Computed values

trigonal CaZn2As2(10-11)/monoclinic HfO2(10-1) interface by r2SCAN+rVV10 => ideal work of separation (W_sep) 1.11 J/m^2, shortest nearest-neighbour distance across the interface 1.97 Å, interfacial dipole 0.487 eV
Pnma BeAl2O4(010) on F-43m CdTe(100) by r2SCAN+rVV10 => ideal work of separation (W_sep) 0.670 J/m^2, shortest nearest-neighbour distance across the interface 2.21 Å, interfacial dipole -0.112 eV
hexagonal NiAs(10-10)/orthorhombic W2C(010) interface by r2SCAN+rVV10 => ideal work of separation (W_sep) 2.91 J/m^2, shortest nearest-neighbour distance across the interface 1.94 Å
cubic KMgF3(100)/tetragonal Bi2OS2(001) interface by r2SCAN+rVV10 => ideal work of separation (W_sep) 0.808 J/m^2, shortest nearest-neighbour distance across the interface 2.65 Å, interfacial dipole -0.470 eV
hexagonal YB2(10-11)/C15 MgCu2(100) interface by r2SCAN+rVV10 => ideal work of separation (W_sep) 2.88 J/m^2, shortest nearest-neighbour distance across the interface 2.14 Å, ΔΦ (YB2 relative to MgCu2) -1.03 eV
monoclinic MgGeO3(110)/orthorhombic Rb2S3(110) interface, lattice match 2 by r2SCAN+rVV10 => ideal work of separation (W_sep) 0.546 J/m^2, shortest nearest-neighbour distance across the interface 2.47 Å, interfacial dipole 1.19 eV
Ccce AuSn4(010) on P213 FeSi(100) by r2SCAN+rVV10 (remark: this method failed a lab check: work of separation) => ideal work of separation (W_sep) 2.16 J/m^2
trigonal Ag2BaS2(0001)/monoclinic TaON(100) interface by r2SCAN+rVV10 => ideal work of separation (W_sep) 0.525 J/m^2, shortest nearest-neighbour distance across the interface 2.32 Å, interfacial dipole -0.205 eV
orthorhombic Ir2Si(010)/pyrochlore Bi2Ir2O7(110) interface by r2SCAN+rVV10 => ideal work of separation (W_sep) 2.23 J/m^2, shortest nearest-neighbour distance across the interface 1.68 Å, ΔΦ (Ir2Si relative to Bi2Ir2O7) 0.861 eV
La(001) on Ti-ended Ti2AlC(0001) (211 MAX structure) by r2SCAN+rVV10 => separation work 2.57 J/m^2, adhesion energy Wad (capped at twice the metal's surface energy) 1.68 J/m^2, wetting angle θ 0 degrees, metal–substrate distance 2.74 Å
I4/mcm TiSb2(112) on Im-3m Cr(111) by r2SCAN+rVV10 => ideal work of separation (W_sep) 2.88 J/m^2, shortest nearest-neighbour distance across the interface 2.52 Å, ΔΦ (TiSb2 relative to Cr) 0.681 eV
bcc Nb(100)/cubic BaTe(100) interface by r2SCAN+rVV10 (remark: this method failed a lab check: work of separation) => ideal work of separation (W_sep) 1.05 J/m^2
Pm-3m NdB6(111) on P-6m2 WC(10-10), fit 4 by r2SCAN+rVV10 => ideal work of separation (W_sep) 3.13 J/m^2, shortest nearest-neighbour distance across the interface 1.54 Å, ΔΦ (NdB6 relative to WC) -1.36 eV
triclinic HfZrO4(101) [baddeleyite (-101)]/cubic NaBr(100) interface by r2SCAN+rVV10 => ideal work of separation (W_sep) 0.658 J/m^2, shortest nearest-neighbour distance across the interface 2.21 Å, interfacial dipole 0.342 eV
tetragonal InGaP2(100) [zincblende (110)]/cubic PtP2(110) interface, lattice match 2 by r2SCAN+rVV10 => ideal work of separation (W_sep) 1.83 J/m^2, shortest nearest-neighbour distance across the interface 2.42 Å, interfacial dipole -0.0292 eV
Ru(0001)–Ta-terminated ε-TaN-structured TaN(0001) interface by r2SCAN+rVV10 => separation work 6.40 J/m^2, adhesion energy Wad (capped at twice the metal's surface energy) 6.40 J/m^2, wetting angle θ 13.3 degrees, metal–substrate distance 1.94 Å
α-Pt2Si(101)/cubic Ge(111) interface by r2SCAN+rVV10 (remark: this method failed a lab check: work of separation) => ideal work of separation (W_sep) 2.78 J/m^2
fcc Al(111)/cubic SrPd2(111) interface by r2SCAN+rVV10 => ideal work of separation (W_sep) 2.53 J/m^2, shortest nearest-neighbour distance across the interface 2.48 Å, ΔΦ (Al relative to SrPd2) 1.14 eV
hexagonal C(0001)/ZrSi2-type HfGe2(021) interface by r2SCAN+rVV10 => ideal work of separation (W_sep) 0.339 J/m^2, shortest nearest-neighbour distance across the interface 3.30 Å, ΔΦ (C relative to HfGe2) -0.387 eV
I-42d AgAlTe2(101) on Fd-3m Si(110) by r2SCAN+rVV10 => ideal work of separation (W_sep) 1.36 J/m^2, shortest nearest-neighbour distance across the interface 2.44 Å, interfacial dipole 0.137 eV
tetragonal MoO2(101)/monoclinic Nb2O5(100) interface by r2SCAN+rVV10 (remark: this method failed a lab check: work of separation) => ideal work of separation (W_sep) 2.68 J/m^2
hexagonal Tb(0001)/β-Mo2N(001) interface by r2SCAN+rVV10 => ideal work of separation (W_sep) 3.44 J/m^2, shortest nearest-neighbour distance across the interface 2.34 Å, ΔΦ (Tb relative to Mo2N) -0.361 eV
tetragonal ScVO4(110)/tetragonal TeO2(101) interface by r2SCAN+rVV10 => ideal work of separation (W_sep) 0.416 J/m^2, shortest nearest-neighbour distance across the interface 2.03 Å, interfacial dipole 0.340 eV
rhombohedral Ti8C5(01-12)/PuBr3-type DyCl3(001) interface by r2SCAN+rVV10 (remark: this method failed a lab check: work of separation) => ideal work of separation (W_sep) 0.585 J/m^2